DFT results

compound	space group	case	theory	remark	result
3C-SiC	F-43m, #216	platinum atom occupying a carbon lattice site (Pt_C), defect charge +2, concentration 1e20 cm⁻³, carrier-phonon scattering not included	HSE06 (partly with r²SCAN force constants) + T-matrix and Boltzmann transport	the same calculation in r2SCAN missed its lab check on dopants that give free carriers; the defect's scattering is probably a little low; from a small supercell, whose images affect the defect strongly	lattice thermal conductivity at 300 K with defect scattering from force-constant changes only 292 W m-1 K-1
ZnInGaO4	R3m, #160	titanium atom occupying a zinc lattice site (Ti_Zn), orientationally averaged, ordered configuration, +2 charge state, without scattering by free carriers	HSE06 (partly with r²SCAN force constants) + T-matrix and Boltzmann transport	the same calculation in r2SCAN missed its lab check on dopants that give free carriers; the defect's scattering is probably a little low; the real, disordered material conducts heat much less well	κ_ph (T = 300 K, n_def = 1 × 10¹⁷ cm⁻³) 25.4 W m-1 K-1; lattice thermal conductivity κ_L (300 K, 1e18 defects/cm³) 25.3 W m-1 K-1; k_L (300 K, defect conc. 1e19 cm⁻³) 24.8 W m-1 K-1; κ_latt(300 K) at a defect concentration of 1×10²⁰ cm⁻³ 21.6 W m-1 K-1; phonon heat conductivity for 1 × 10²¹ defects per cubic centimeter at 300 K 13.6 W m-1 K-1
α-Al2O3	R-3c, #167	zirconium atom occupying an aluminum lattice site (Zr_Al), q = +1, without phonon-carrier scattering, orientational average	PBEsol (partly with r²SCAN force constants) + T-matrix and Boltzmann transport	the same calculation in r2SCAN missed its lab check on dopants that give free carriers; the defect's scattering is probably a little low	κ_ph (T = 300 K, n_def = 1 × 10¹⁷ cm⁻³) 36.4 W m-1 K-1; lattice thermal conductivity κ_L (300 K, 1e18 defects/cm³) 36.2 W m-1 K-1; k_L (300 K, defect conc. 1e19 cm⁻³) 34.5 W m-1 K-1; κ_latt(300 K) at a defect concentration of 1×10²⁰ cm⁻³ 26.8 W m-1 K-1; phonon heat conductivity for 1 × 10²¹ defects per cubic centimeter at 300 K 13.5 W m-1 K-1